Simulation summary

We ran r2SCAN on a (112̄0) slab of delafossite copper gallium oxide (#166) (7.4 Å film) and found that its surface formation energy is 1.22 J m-2.